Formula	Symmetry	Theory	Remark	Result
BeICl	C2/m	r²SCAN+rVV10 shifted to the HSE06 gap	-	refractive index at 589 nm (at 30° from a) 1.77; refractive index at 589 nm (along b) 1.90; refractive index at 589 nm (at 55° from c) 1.92
RbK2HgF6	P2_1/c	DFT-r2SCAN	-	energy above hull 14 meV/atom; cohesive energy 3.14 eV/atom; density 4.13 g/cm³; formation energy with spin-orbit coupling -2.327 eV/atom
RbLiHgF4	P21/m	DFT-r2SCAN	-	electron density of states mass 0.69 m_e; effective density of conduction states at 300 K 1.4e+19 per cm³; distance to the next conduction band 2.17 eV; hole mass 34 m_e; hole density of states mass 40 m_e; effective density of valence states at 300 K 6.3e+21 per cm³
LiSrInAs2	C2/m	r²SCAN+rVV10	-	electron mass (along b) 0.088 m_e; electron mass (at 3° from a) 0.13 m_e; electron mass (at 3° from the normal to the ab plane) 0.19 m_e
K4BiF	Cmcm	r²SCAN+rVV10 shifted to the HSE06 gap	-	refractive index at 589 nm (along a) 2.72; refractive index at 589 nm (along b) 3.12; refractive index at 589 nm (along c) 3.07
SrPdAs2	Cmcm	DFT-r2SCAN	metallic, and in good metals electrons carry most of the heat	bulk over shear modulus 2.87; longitudinal sound speed 4.17 km/s; transverse sound speed 2.03 km/s; mean sound speed 2.28 km/s; Debye temperature 242 K; minimum lattice thermal conductivity 0.58 W/(m K)
Sc2Br3Cl	C2/m	r²SCAN+rVV10	-	energy above hull 15 meV/atom; cohesive energy 4.26 eV/atom; density 3.91 g/cm³
SrBi(BO3)2	C2/c	DFT-r2SCAN	metallic, and in good metals electrons carry most of the heat	bulk over shear modulus 2.61; longitudinal sound speed 5.13 km/s; transverse sound speed 2.58 km/s; mean sound speed 2.89 km/s; Debye temperature 364 K; minimum lattice thermal conductivity 1.0 W/(m K)